## amorphous In-Zn-O with In:Zn = 5:1, O atom (bonded to 4 In at 2.16 to 2.29 Å), quenched structure 6, no defects
HSE06 on r2SCAN geometries results
remark: such values missed their lab check; a learned potential made the glass; the sign means little, as η is near 1
¹⁷O C_Q: 3.40 MHz

## amorphous In-Ga-O with In:Ga = 1:2, O atom (of a hydroxyl; neighbours Ga at 1.91 Å (which has 4 O), In at 2.29 Å (6 O), In at 2.33 Å (6 O); H at 0.991 Å; 0.99 Å from the defect) at interstitial H (charge +1; as a hydroxyl; nearest metals Ga at 2.4 Å, Ga at 2.5 Å, In at 2.5 Å, Ga at 2.6 Å and In at 2.8 Å)
LAK on r2SCAN geometries results
remark: such values missed their lab check; a learned potential made the glass
¹⁷O C_Q: -5.31 MHz
η$_Q$: 0.19

## amorphous In-Zn-O with In:Zn = 1:1, O atom (bonded to 3 In and 1 Zn; 2.86 Å from the defect) at an O vacancy holding two H (charge 0; as two H on metals; the missing O was bonded to 3 In; nearest metals In at 1.9 Å, In at 2.3 Å, In at 2.4 Å, Zn at 3.2 Å and Zn at 3.3 Å)
DFT-r2SCAN results
remark: such values missed their lab check; a learned potential made the glass; includes a lasting rearrangement of the glass
¹⁷O C_Q: 2.03 MHz
η$_Q$: 0.80

## amorphous In-Ga oxide (In:Ga = 1:5), O atom (bonded to 3 Ga; 2.85 Å from the defect) at an O vacancy with one H 2.8 Å away (charge -1; as H on metal; the missing O was bonded to 3 Ga; the metals nearest to the vacant site are Ga at 1.5 Å, Ga at 1.7 Å, Ga at 2.2 Å, Ga at 3.2 Å and Ga at 3.3 Å)
HSE06 on r2SCAN geometries results
remark: such values missed their lab check; a learned potential made the glass; metals trap two of the electrons, and in HSE06 such forms are almost never as stable as charge +1
¹⁷O C_Q: 3.27 MHz

## amorphous In-Ga-O with In:Ga = 1:1, O atom (bonded to 3 Ga at 1.82 to 2.10 Å), quenched structure 6, no defects
DFT-r2SCAN results
remark: such values missed their lab check; a learned potential made the glass
¹⁷O C_Q: 5.17 MHz
η$_Q$: 0.55

## amorphous oxide with a metal composition of In:Ga:Zn = 2:1:3, O atom (bonded to 1 In and 3 Zn; 3.80 Å from the defect) at an O vacancy holding two H (charge +2; as one H on metal and a hydroxyl; the missing O was bonded to 4 In; nearest metals In at 2.2 Å, In at 2.2 Å, In at 2.5 Å, Zn at 3.0 Å and In at 3.1 Å)
HSE06 on r2SCAN geometries results
remark: such values missed their lab check; a learned potential made the glass; includes a lasting rearrangement of the glass
¹⁷O C_Q: -1.69 MHz

## amorphous oxide with a metal composition of In:Ga:Zn = 2:1:1, O atom (bonded to 3 In and 1 Ga; 2.61 Å from the defect) at an O vacancy holding one H (charge -1; as H on metal; the missing O was bonded to 3 In and 1 Zn; nearest metals In at 1.8 Å, In at 2.1 Å, Zn at 2.2 Å, In at 2.3 Å and Ga at 3.2 Å)
HSE06 on r2SCAN geometries results
remark: such values missed their lab check; a learned potential made the glass; it may ionize in a larger cell; metals trap two of the electrons, and in HSE06 such forms are almost never as stable as charge +1
¹⁷O C_Q: -2.02 MHz

## amorphous In-Zn oxide (In:Zn = 1:2), O atom (bonded to 1 In and 3 Zn; 3.33 Å from the defect) at an O vacancy (charge +2; the missing O was bonded to 2 In and 2 Zn; nearest metals Zn at 2.2 Å, In at 2.5 Å, Zn at 2.6 Å, In at 2.6 Å and Zn at 3.3 Å)
DFT-r2SCAN results
remark: such values missed their lab check; a learned potential made the glass
¹⁷O C_Q: -2.08 MHz
η$_Q$: 0.87

## InGaZnO$_4$ in the amorphous state, O atom (bonded to 1 In and 3 Zn; 3.42 Å from the defect) at an O vacancy (charge +2; the missing O was bonded to 4 Zn; nearest metals Zn at 2.3 Å, Zn at 2.4 Å, Zn at 2.4 Å, Zn at 3.3 Å and Zn at 3.4 Å)
HSE06 on r2SCAN geometries results
remark: such values missed their lab check; a learned potential made the glass
¹⁷O C_Q: 3.88 MHz

## amorphous oxide with a metal composition of In:Ga:Zn = 1:4:1, O atom (bonded to 3 Ga; 2.74 Å from the defect) at an O vacancy holding two H (charge 0; as two H on metals; the missing O was bonded to 1 In, 1 Ga and 1 Zn; nearest metals Ga at 1.7 Å, Zn at 2.1 Å, In at 2.3 Å, Ga at 3.3 Å and Ga at 3.7 Å)
HSE06 on r2SCAN geometries results
remark: such values missed their lab check; a learned potential made the glass
¹⁷O C_Q: 6.21 MHz

## amorphous oxide with a metal composition of In:Ga:Zn = 10:1:1, O atom (bonded to 3 In; 2.96 Å from the defect) at interstitial H (charge +1; as a hydroxyl; nearest metals In at 2.7 Å, In at 2.7 Å, In at 2.7 Å, In at 3.2 Å and In at 3.2 Å)
LAK on r2SCAN geometries results
remark: such values missed their lab check; a learned potential made the glass; the structure isn't a minimum in HSE06
¹⁷O C_Q: -1.69 MHz

## amorphous In-Zn oxide (In:Zn = 1:5), O atom (bonded to 1 In and 3 Zn at 1.94 to 2.17 Å), defect-free, quenched sample 5
DFT-r2SCAN results
remark: such values missed their lab check; a learned potential made the glass
¹⁷O C_Q: 1.94 MHz
η$_Q$: 0.58